Calculated properties

Compound, Symmetry, Method, Remark, Relative energy vs. the Cmcm polymorph [meV/atom]
copper peroxide (CuO₂), "P4₂/mnm, No. 136", r2SCAN+rVV10, doubtful: it includes the strain energy of another functional's geometry, -91.67
scandium disilicide (ScSi₂), "Fm-3m, No. 225", PET-OMat-S (machine-learned potential), -, 597.8